DFT results

As measured, Cu2ZnGeSe4 (phase not stated) has a thermal conductivity of 3.21 W/(m K) (300 K). When stannite Cu2ZnGeSe4 (space group I-42m) (temperature: 300) is calculated with Boltzmann equation in PET-MAD, on a structure that the potential relaxed and DFT didn't, the relative weight of the Wigner coherence term in κ_lat at 300 K (BTE with an ML interatomic potential) is 2.04 %, the proportion of heat-carrying phonon scattering due to 4-phonon interactions at 300 K (Peierls-Boltzmann equation, machine-learning force field) is 13.6 %, the phonon mean free path at 50% cumulative lattice thermal conductivity at 300 K (BTE, machine-learning potential) is 138.2 nm, the lattice thermal conductivity along the a axis at 300 K from the Boltzmann transport equation with a machine learning interatomic potential is 6.38 W/m-K, the MLIP-BTE κl ∥ b at 300 K is 6.38 W/m-K and the lattice thermal conductivity along the c axis at 300 K (BTE, MLIP) is 5.79 W/m-K.